Calculated properties

crystal  symmetry  case  theory  remark  result
isolated Ru atom on a suspended pristine GaSe monolayer  -  -  r²SCAN+rVV10  not checked against measurements; a trap on the path costs more to leave  through-sheet diffusion barrier from where the atom lands 0.11 eV
the gas-phase dissociation InMe(NEtMe)⁻ → In(NEtMe) + CH3⁻  -  -  ωB97M-V//ωB97X-D3(BJ)  not checked against measurements  ΔE of dissociation at 0 K 2.37 eV
bare Mo(110)  -  full inhibitor layer of aniline (bound by aniline → C6H6N* + ½ H2), 1.54 nm² cell, 2.6 molecules per nm²  optB88-vdW//r²SCAN+rVV10  r2SCAN+rVV10 missed its lab check on layers' densities and losses  mean energy of reaction per molecule -2.57 eV; energy change on re-adsorption of the most loosely bound inhibitor molecule -2.32 eV
pristine AlN (101̄0) facet  -  Si atom (in F3Si; bonded to 3 F, and to N of the surface) of reacted SiF4 (split into F3Si (on Al and N) and F (on Al)), θ = 1.08 nm⁻²  PBEsol ΔSCF on r²SCAN+rVV10 geometries  not checked against measurements; other products may be lower  shift in Si 2p3/2 core ionisation energy relative to silicon attached to 4 F in SiF₄ gas -2.79 eV
amorphous SiO2 with 4.1 OH per nm²  -  methoxo(methyl)bis(methylcyclopentadienyl)hafnium adsorbed, 1.45 nm² cell  HSE06-D3(BJ)//r²SCAN+rVV10  not checked against measurements; one patch of a glass that a learned potential made; the reference surface relaxed to a lower form; the slab has a lower form  molecular adsorption energy (negative if bound) -1.70 eV
clean C54 TiSi₂(001) surface  -  Ta atom (in C8H24N4Ta; bonded to 4 N, and to 2 Si of the surface) of reacted Ta(NMe2)5 (split into C8H24N4Ta (on Si and Ti) and C2H6N (on Ti)), θ = 0.64 nm⁻²  PBEsol ΔSCF on r²SCAN+rVV10 geometries  not checked against measurements; the thin slab distorts; the surface is metastable, as it has a lower form; other products may be lower; less sure for a transition metal in a compound  core-level Ta 4f7/2 binding-energy shift (relative to Ta bonded to 5 N in gaseous Ta(NMe2)5, after adding the adsorbate-free surface's work function) -1.69 eV
wurtzite GaN with Lu on 16.7% of the cation sites  -  (0001) film at -1% biaxial strain, one quasi-random Ga40Lu8N48 cell, single domain  r²SCAN+rVV10  -  clamped-ion contribution to the piezoelectric constant e33 -0.90 C m⁻²; e33, ionic part 1.93 C m⁻²; elastic stiffness coefficient C33, clamped-ion contribution 414 GPa
a-In–Ga–Zn–O with cation ratio In:Ga:Zn = 10:1:1  -  In atom (bonded to 5 O and 1 H; to 5 O without the defect; 1.90 Å from the defect) at interstitial H (charge -1; as H on metal; nearest metals In at 1.8 Å, In at 1.9 Å, Ga at 3.1 Å, Ga at 3.3 Å and In at 3.3 Å)  r2SCAN meta-GGA  not checked against measurements; a learned potential made the glass; usually not the lowest form at this charge; includes a lasting rearrangement of the glass; without the cell's charged background, about 0.2 eV higher per unit of positive charge; with the core hole its sign may differ  initial-state ΔBE(In 1s) vs. the In mean in the defect-free film 0.19 eV; defect-induced initial-state shift in the In 1s binding energy of the same atom 0.22 eV
L12 TaIr3  Pm-3m  r2SCAN structure  DFT (PBEsol)  -  areal ballistic conductance for transport normal to the (001) plane 0.591 ×10¹⁵ S/m²; areal ballistic conductance for transport normal to the (110) plane 0.560 ×10¹⁵ S/m²; areal ballistic conductance for transport normal to the (111) plane 0.572 ×10¹⁵ S/m²
bare monoclinic HfO2(-111)  -  F atom (in F3Si; bonded to Si; one of 2 alike) of reacted SiF4 (split into F3Si (on Hf and O) and F (on Hf)), coverage 0.76 per nm²  r²SCAN ΔSCF on r²SCAN+rVV10 geometries  its lab check passed, but had no case like this; other products may be lower  F 1s XPS binding energy referred to the vacuum level of the surface before adsorption and calibrated to a single measured peak 692.73 eV
Mo/N-terminated β-Mo₂N(001) with adsorbed Mo(NH₂)Br₃  -  -  optB88-vdW//rev-vdW-DF2  the same calculation in rev-vdW-DF2 missed its lab check  formation energy relative to Mo(s), HBr(g), NH₃(g) and H₂(g) -6.50 eV
reaction AlH(CH₃)₂I* + TiI₃* → Ti(CH₃)I₃* + AlH(CH₃)I* on the Al-terminated Al₃Ti(110) surface  -  -  harmonic transition-state theory on rev-vdW-DF2  this method missed its lab check on barriers; a bond is so stretched that an adsorbate may be little more than its pieces  log10 of the forward rate coefficient in s⁻¹ per surface site at 200 °C, for unit coverages of the reactants 5.0; log10 of the forward rate coefficient in s⁻¹ per surface site at 300 °C, for unit coverages of the reactants 6.1; log10 of the forward rate coefficient in s⁻¹ per surface site at 400 °C, for unit coverages of the reactants 6.9
Ge-I  -  interstitial arsenic atom  r2SCAN meta-GGA  the spin is unsure; a lower state may be missing  number of unpaired electrons in the +1 charge state 0.0; number of unpaired electrons in the 0 charge state 1; number of unpaired electrons in the -1 charge state 0.0; m_loc(As), q = 0, PAW-sphere projection 0.21 μB
gaseous Ga(C5Me5)Me  -  name: methyl(pentamethylcyclopentadienyl)gallium  PBE0-D3(BJ)//ωB97X-D3(BJ)  not checked against measurements  vertical IE 5.85 eV; adiabatic IE 4.82 eV; vertical electron affinity (VEA) 0.50 eV; AEA with rearrangement upon electron attachment 1.37 eV; anion vertical detachment energy (after anion rearrangement) 2.07 eV
C + Ga system (two neutral atoms in free space)  -  lowest-lying state found, central collision (b = 0), energy in the centre-of-mass frame  scalar-relativistic LDA  not checked against measurements  turning-point distance for a collision energy of 1000 eV 0.3589 Å; turning-point distance for a collision energy of 3000 eV 0.2197 Å
β-Si₃N₄  -  titanium dopant on a silicon site, charge -1, spin 1/2, about Cs symmetry, nucleus: N with 2 Si at 1.67 Å and 1 Ti at 1.94 Å, 1.94 Å from the atom with the most spin  PBEsol on HSE06 geometries  -  ¹⁴N Fermi contact hyperfine constant -3.99 MHz; ¹⁴N anisotropic hyperfine constant b (A∥ = a + 2b) -0.67 MHz; ¹⁴N nuclear quadrupole coupling constant 1.12 MHz; site spin magnetisation (Voronoi-cell integration) 0.013 electrons